According to HSE06, a complex of a silicon substitutional on yttrium and an yttrium vacancy in C-type yttrium(III) oxide (lowest-energy configuration for each charge state) (remark: not checked against measurements) has a ΔE_form at ε_vol = -1.5% (hydrostatic), q = -2, EF at VBM of -53 meV, a ΔE_form at ε_vol = +1.5% (hydrostatic), q = -2, EF at VBM of 27 meV, a strain-induced change in formation energy of the defect in charge state -2 with the Fermi level at the valence band maximum, most favourable orientation, (001) biaxial strain of -2% of -344 meV, a strain-induced change in formation energy of the defect in charge state -2 with the Fermi level at the valence band maximum, most favourable orientation, (001) biaxial strain of +2% of -341 meV, a strain-induced shift in formation energy for the lowest-energy defect orientation, uniaxial stress along [110], -1% strain, q = -2, EF = E_VBM of -71 meV and a strain-induced shift in formation energy for the lowest-energy defect orientation, uniaxial stress along [110], +1% strain, q = -2, EF = E_VBM of -61 meV.
According to HSE06, Ga on As's site next to O on As's site in zinc-blende GaAs (space group F-43m) (in its lowest form at each charge) has a ΔEf (q = 0) at a hydrostatic volume change ΔV/V0 = -1.5% of -65 meV, a ΔEf (q = 0) at a hydrostatic volume change ΔV/V0 = +1.5% of 55 meV, an E_f(ε) − E_f(0) for charge state q = 0, biaxial strain ε = -2% in the (001) plane, most favorable orientation of -183 meV, an E_f(ε) − E_f(0) for charge state q = 0, biaxial strain ε = +2% in the (001) plane, most favorable orientation of 4 meV, a strain-induced shift in formation energy for the lowest-energy defect orientation, uniaxial stress along [110], -1% strain, q = 0 of -96 meV and a strain-induced shift in formation energy for the lowest-energy defect orientation, uniaxial stress along [110], +1% strain, q = 0 of -43 meV.
According to HSE06, Re on Al's site in alpha-Al2O3 (space group R-3c) (in its lowest form at each charge) (remark: the supercell may bias an open shell's anisotropy; not checked against measurements) has a ΔEf (q = 0) at a hydrostatic volume change ΔV/V0 = -1.5% of 210 meV, a ΔEf (q = 0) at a hydrostatic volume change ΔV/V0 = +1.5% of -201 meV, a ΔE_form (-2% biaxial strain, (001) plane, q = 0) of 422 meV, a ΔE_form (+2% biaxial strain, (001) plane, q = 0) of -436 meV, a strain-induced shift in formation energy for the lowest-energy defect orientation, uniaxial stress along [100], -1% strain, q = 0 of 65 meV and a strain-induced shift in formation energy for the lowest-energy defect orientation, uniaxial stress along [100], +1% strain, q = 0 of -84 meV.
According to HSE06, a complex of arsenic at a substitutional site and arsenic at a substitutional site in diamond-cubic germanium (lowest-energy configuration for each charge state) has a ΔEf (q = 0) at a hydrostatic volume change ΔV/V0 = -1.5% of 35 meV, a ΔEf (q = 0) at a hydrostatic volume change ΔV/V0 = +1.5% of -37 meV, an E_f(ε) − E_f(0) for charge state q = 0, biaxial strain ε = -2% in the (001) plane, most favorable orientation of 39 meV, an E_f(ε) − E_f(0) for charge state q = 0, biaxial strain ε = +2% in the (001) plane, most favorable orientation of -84 meV, a strain-induced shift in formation energy for the lowest-energy defect orientation, uniaxial stress along [110], -1% strain, q = 0 of -12 meV and a strain-induced shift in formation energy for the lowest-energy defect orientation, uniaxial stress along [110], +1% strain, q = 0 of -43 meV.
At the HSE06 level, a complex of a zirconium substitutional on hafnium and a copper interstitial in monoclinic hafnium dioxide (space group No. 14) (lowest-energy configuration for each charge state) (remark: not checked against measurements) shows a ΔE_form at ε_vol = -1.5% (hydrostatic), q = +1, EF at VBM of 117 meV, a ΔE_form at ε_vol = +1.5% (hydrostatic), q = +1, EF at VBM of -135 meV, a change in defect formation energy at -2% biaxial strain in the (001) plane for charge state +1, with the Fermi level at the VBM of 160 meV, a change in defect formation energy at +2% biaxial strain in the (001) plane for charge state +1, with the Fermi level at the VBM of -232 meV, a ΔEf (q = +1, EF = E_VBM) at -1% strain under uniaxial stress along [100] of 11 meV and a ΔEf (q = +1, EF = E_VBM) at +1% strain under uniaxial stress along [100] of -13 meV.
At the HSE06 level, a complex of a chlorine substitutional on oxygen and a copper vacancy in cuprite (dicopper oxide) (lowest-energy configuration for each charge state) (remark: the supercell may bias an open shell's anisotropy; not checked against measurements) shows a ΔE_form at ε_vol = -1.5% (hydrostatic), q = -1, EF at VBM of -60 meV.
At the HSE06 level, a silver substitutional on gallium in zinc-blende gallium(III) phosphide (lowest-energy configuration for each charge state) (remark: not checked against measurements) shows a ΔE_form at ε_vol = -1.5% (hydrostatic), q = -2, EF at VBM of 44 meV, a ΔE_form at ε_vol = +1.5% (hydrostatic), q = -2, EF at VBM of -46 meV, a strain-induced change in formation energy of the defect in charge state -2 with the Fermi level at the valence band maximum, most favourable orientation, (001) biaxial strain of -2% of -107 meV, a strain-induced change in formation energy of the defect in charge state -2 with the Fermi level at the valence band maximum, most favourable orientation, (001) biaxial strain of +2% of -355 meV, a strain-induced shift in formation energy for the lowest-energy defect orientation, uniaxial stress along [110], -1% strain, q = -2, EF = E_VBM of -106 meV and a strain-induced shift in formation energy for the lowest-energy defect orientation, uniaxial stress along [110], +1% strain, q = -2, EF = E_VBM of -86 meV.
At the HSE06 level, a complex of a germanium substitutional on silicon and a silicon vacancy in quartz (silicon dioxide) (space group No. 154) (lowest-energy configuration for each charge state) (remark: depends on the cell's size; the supercell may bias an open shell's anisotropy; not checked against measurements) shows a ΔE_form at ε_vol = -1.5% (hydrostatic), q = -1, EF at VBM of -169 meV, a ΔE_form at ε_vol = +1.5% (hydrostatic), q = -1, EF at VBM of 182 meV, a change in defect formation energy at -2% biaxial strain in the (001) plane for charge state -1, with the Fermi level at the VBM of -406 meV, a strain-induced shift in formation energy for the lowest-energy defect orientation, uniaxial stress along [100], -1% strain, q = -1, EF = E_VBM of -310 meV and a strain-induced shift in formation energy for the lowest-energy defect orientation, uniaxial stress along [100], +1% strain, q = -1, EF = E_VBM of -50 meV.